DFT results

Calculations on monoclinic Bi<sub>2</sub>Pt<sub>2</sub>Ca [P2<sub>1</sub>/m, no. 11] with r2SCAN+rVV10 yield a real part of the dielectric function at 633 nm of -2.0 and an ε<sub>2</sub> at 633 nm of 15.
With r²SCAN, we obtain for orthorhombic Au<sub>6</sub>Pd<sub>5</sub>Mg [Immm, no. 71] a real part of the dielectric function at 633 nm of -6.9 and an ε<sub>2</sub> at 633 nm of 17.
With r²SCAN, we obtain for CaCuAuGa2 [I-4m2] a real part of the dielectric function at 633 nm of -14 and an ε<sub>2</sub> at 633 nm of 13.
With r²SCAN, we obtain for Mg4PdAu3 [R-3m] a real part of the dielectric function at 633 nm of -25 and an ε<sub>2</sub> at 633 nm of 16.
Calculations on monoclinic La<sub>6</sub>As<sub>2</sub>PS<sub>3</sub> [C2/m, no. 12] with r2SCAN+rVV10 yield a real part of the dielectric function at 633 nm of 5.1 and an ε<sub>2</sub> at 633 nm of 1.0.
Calculations on Sc6Ni2Sn [Immm] with r²SCAN yield a real part of the dielectric function at 633 nm of 0.06 and an ε<sub>2</sub> at 633 nm of 19.
With r²SCAN, we obtain for Ti4Nb3Bi [P4/mmm] a real part of the dielectric function at 633 nm of -1.5 and an ε<sub>2</sub> at 633 nm of 23.
With r²SCAN, we obtain for Y3Ga11 [Immm] a real part of the dielectric function at 633 nm of -11 and an ε<sub>2</sub> at 633 nm of 31.